Computed values

When SnHgAg<sub>2</sub>SeS<sub>3</sub> in Cm is calculated with BEEF-vdW, the mixing energy relative to Ag<sub>2</sub>HgSnS<sub>4</sub> and Ag<sub>2</sub>HgSnSe<sub>4</sub> in the I-42m structure is 1.515 meV atom⁻¹.